Calculated properties

According to r2SCAN ΔSCF on HSE06 geometries, an O atom (bonded to 1 H at 0.96 Å and 2 Al at 1.89 to 1.99 Å; bonded to the added H; 2.6 Å into the amorphous Al2O3 from the interface) at interstitial H (charge +1; 1.9 Å into the amorphous Al2O3 from the interface) in a stack of a-HfO2-coated a-Al2O3 (remark: atoms' shifts narrowly missed their lab check; one small model of the interface; the band offset between the layers probably has the wrong sign) has an O 1s BE shift (reference: mean peak position inside the amorphous HfO2, defect absent) of 3.31 eV. At the r2SCAN level, a nearest-neighbor F_i–F_i pair in Ge-I (lowest formation energy configuration for each q) shows a lowest principal elastic dipole moment at charge 0 (positive sign: defect expands the lattice) of 2.3 eV, a middle principal value of the elastic dipole tensor Pij at q = 0 (positive = expands the crystal) of 2.6 eV and a largest principal value of the elastic dipole tensor in charge state 0 (positive for lattice expansion) of 18.9 eV. According to rev-vdW-DF2//r2SCAN+rVV10, the etch step (*N)2GeF2 + HF(g) + H2O(g) → (*N)GeF3···*NH + H2O(g) (HF adding across the Ge-N back bond, with H2O as the proton's relay; once the site has reacted with 1 HF; Ge in place of the reacting Si atom; the site also has a dative bond to *NH2) on (0001) surface of β-Si3N4 terminated by NH2 (6.0 nm⁻²) and NH (6.0 nm⁻²) (cell area 1.50 nm²) (remark: r2SCAN+rVV10 missed its lab check on barriers; a lower adsorbed state, with the proton already passed, may exist) has an Ea (from the adsorbed state) of 0.71 eV. At the r2SCAN+rVV10 level, an F atom (bonded to C; one of 3 alike) of intact adsorbed CF3COOH on dried a-SiO2 with strained, exposed Si atoms and 1.4 free OH groups per nm² (adsorption density 0.69 nm⁻²) (remark: one small patch, and a learned potential made the glass; the surface is metastable, as it has a lower form; at best metastable, as a reacted form is lower) shows a bond length d(F-C) of 1.33 Å and a z − z(top heavy atom of the adsorbate-free surface) of 2.7 Å. According to RPBE, NiAs-type ScTe (remark: without dispersion, so weakly bound layers or chains may lie too far apart) has an a-axis length of 4.192 Å and a lattice parameter c of 6.994 Å. Experimentally, it has a = 4.12, c = 6.748 Å (NiAs type). According to DD-PBE0 on HSE06 geometries, the C_i defect in α-Al2O3 (R-3c) (charge +3, spin 1/2, about C1 symmetry, nucleus: O with 4 Al at 1.86 to 1.98 Å, 2.44 Å from the atom with the most spin) (remark: a lower, rearranged state exists) has a ¹⁷O A_iso of -16.2 MHz, a ¹⁷O anisotropic hfi parameter (A∥ − a)/2 of -6.59 MHz, a ¹⁷O NQCC of 2.66 MHz and a ∫(ρ↑ − ρ↓) dV over the atom's Voronoi cell of 0.037 electrons. According to LAK on r2SCAN geometries, an O atom (bonded to 4 In at 2.14 to 2.30 Å) in amorphous In2O3 (a-In2O3) (pristine structure from quench run 1) (remark: such values missed their lab check; a learned potential made the glass) has a ¹⁷O quadrupole coupling C_Q (eQV_zz/h) of 0.95 MHz. According to optB88-vdW//rev-vdW-DF2, NO adsorbed on Al/Co-terminated CoAl(110) (remark: the same calculation in rev-vdW-DF2 missed its lab check) has an adsorption energy E_ads (negative = bound) of -2.62 eV and a formation energy relative to NH3(g), H2O(g) and H2(g) of 1.47 eV. According to HSE06, the H_i defect in ordered Hf0.5Zr0.5O2 (Pc) (chemically ordered alloy, most stable configuration on the diffusion path) (remark: a rival form or path lies close; not checked against measurements) has a charge-state -1 relaxation volume, Fermi level pinned to the valence band edge of 2.8 Å3 and a relaxation volume at charge -1, Fermi level at the bottom of the conduction band of 1.1 Å3. According to harmonic transition-state theory on r2SCAN+rVV10//rev-vdW-DF2, the reaction CHCHC* → CHC* + CH* on Si/Ti-terminated C54-TiSi2(131) (axes a < b < c) (remark: the same calculation in rev-vdW-DF2 missed its lab check on barriers) has a log10 of the forward rate constant in s⁻¹ at 200 °C of 0.9, a log10 of the forward rate constant in s⁻¹ at 300 °C of 3.1, a log10 of the forward rate constant in s⁻¹ at 400 °C of 4.6 and a log10 of the site-normalized backward rate constant in s⁻¹ at unit coverages, 300 °C of 2.6. According to rev-vdW-DF2//r2SCAN+rVV10, the reaction Hf* + 4 F* + NH3(g) → Hf vacancy + HfF3(NH2)(g) + HF(g) at a top Hf atom (originally bonded to already come out onto the surface, 6.3 Å from its site, and has 6 F) on F-terminated m-HfO2(-111) (18.3 F nm⁻²) (restructured surface, 1.31 nm² supercell) (remark: r2SCAN+rVV10 missed its lab check on which materials etch; the surface has many rebuilt forms, and lower ones may exist; the surface is metastable, as it has a lower form) has an energy of the overall reaction per atom removed of 3.39 eV. At the r2SCAN+rVV10//rev-vdW-DF2 level, RuCl3/RuAl(100) (Al-terminated) (remark: the same calculation in rev-vdW-DF2 missed its lab check on binding energies; a bond is so stretched that an adsorbate may be little more than its pieces; some starts fell apart, so it may be short-lived) shows a ΔG of adsorption at 200 °C and a pressure of 10 Pa, harmonic adsorbate model of -4.15 eV, a ΔG of adsorption at 300 °C and a pressure of 10 Pa, harmonic adsorbate model of -3.86 eV and a ΔG of adsorption at 400 °C and a pressure of 10 Pa, harmonic adsorbate model of -3.58 eV. At the r2SCAN level, the Al_i defect in Al2La (Fd-3m) (remark: not checked against measurements) shows an effective defect formation energy in the stoichiometric compound at 300 °C of 2.86 eV. At the rev-vdW-DF2 level, the Ir(CH3C(O)CC(CH3)O) fragment adsorbed on the (111) surface of iridium shows a q_Bader(ads) of -0.47 e, a Δφ on adsorption at 1.03 nm² per adsorbate of -1.07 eV and a highest harmonic wavenumber of the adsorbate of 3059 cm⁻¹. At the r2SCAN+rVV10 level, wurtzite GaN with Sc on 8.33% of the cation sites ((0001) film at -1% biaxial strain, one quasi-random Ga44Sc4N48 cell, single domain) (remark: not checked against measurements) shows an e33 of 0.82 C/m2, an e31 of -0.55 C/m2, an e15 of -0.36 C/m2 and a clamped-film piezoelectric coefficient e31,f of -0.80 C/m2. According to HSE06, a water molecule taken up intact or as two OH groups by an amorphous oxide of indium, gallium and zinc in the atomic ratio 2:3:1 (at a site beside a void where it rests at charge 0 as a whole molecule, with O bonded to In at 2.26 Å, Fermi level at the conduction band minimum, against water vapour) (remark: a learned potential made the glass; not checked against measurements, and a related check on crystals missed; without dispersion; one site in one model) has a defect formation energy E^f[X^q] for q = 0 of -0.22 eV. At the r2SCAN + Boltzmann transport with a constant mean free path level, kingstonite (Rh3S4) (crystal structure from r2SCAN, cell edges c, a, b in order of increasing length) (remark: this method missed its lab check; the mean Hall coefficient's sign depends on the scattering that is assumed) shows an orientation-averaged normal Hall coefficient at 295 K (low field, negative for n-type conduction) of 11.8 ×10⁻¹⁰ m³/C. According to RPBE//r2SCAN+rVV10, the removal of one surface atom as WO2(g) on clean W(110) surface after uptake of 4.7 O atoms/nm² (0.85 nm² supercell) (remark: not checked against measurements; an upper bound) has a ΔE_removal at the most favorable site found, with any ligands drawn from the surface of 8.28 eV. According to r2SCAN, Sn-doped, O-deficient polar orthorhombic Pca2_1 ZrO2 with Sn on 6.25% of cation sites and uncompensated vacancies on 3.12% of O sites (zero stress, single Zr30Sn2O62 SQS, single domain, axis 1 ∥ long axis, axis 3 ∥ P (fluorite reference)) (remark: not checked against measurements) has an elastic constant C44 of 77 GPa, an elastic constant C55 of 73 GPa and an elastic constant C66 of 100 GPa. According to LAK on r2SCAN geometries, a Zn atom (neighbours O at 1.90, 1.96, 2.02 and 2.14 Å; nearest metal In at 2.82 Å; 1.96 Å from the defect) at an O vacancy (charge +2; the missing O was bonded to 1 In and 3 Zn; nearest metals Zn at 2.0 Å, In at 2.2 Å, Zn at 2.4 Å, Zn at 2.7 Å and Zn at 3.3 Å) in amorphous InGaZnO4 (a-InGaZnO4) (remark: such values missed their lab check; a learned potential made the glass; includes a lasting rearrangement of the glass) has a C_Q(⁶⁷Zn) of -22.2 MHz and a quadrupole asymmetry parameter η of 0.81. According to optB88-vdW//r2SCAN+rVV10, the reaction SiMe3(NMe2) → C5H14NSi* + H* (by C-H scission; SiMe3(NMe2) = (dimethylamino)trimethylsilane) on bare Mo(110) slab (surface cell area 1.12 nm²) (remark: r2SCAN+rVV10 missed its lab check on barriers) has an activation barrier relative to the adsorbed state of 0.48 eV and a ΔE‡ relative to the separated reactants of -0.67 eV. According to HSE06, self-trapped holes (a peroxide at charge +2) in amorphous Ga-Zn oxide (Ga:Zn = 2:1) (on atoms within a few Å of an O site at the top of the valence band, originally bonded to Ga at 1.85 Å, Zn at 1.91 Å, Zn at 1.94 Å, Fermi level at the conduction band minimum, against the perfect film) (remark: a learned potential made the glass; not checked against measurements, and a related check on crystals missed; one site in one model) has a defect formation energy E^f[X^q] for q = +2 of 5.47 eV. At the r2SCAN level, the Σ43 (335)[1-10] symmetric tilt grain boundary in diamond-cubic Si (remark: not checked against measurements) shows a work of separation of the perfect crystal along the grain boundary planes of 3.11 J/m². At the HSE06 on r2SCAN geometries level, an H atom (neighbours Ga at 1.61 Å (which has 3 O), Ga at 1.97 Å (5 O); nearest O at 2.42 and 2.55 Å) at interstitial H (charge -1; as H on metal; nearest metals Ga at 1.6 Å, Ga at 2.0 Å, Ga at 2.8 Å, In at 3.2 Å and In at 3.2 Å) in amorphous In-Ga-O with In:Ga = 1:1 (remark: such values missed their lab check, which had only other elements; a learned potential made the glass; usually not the lowest form at this charge) shows a C_Q(²H) of 0.070 MHz and a quadrupole asymmetry parameter η of 0.22.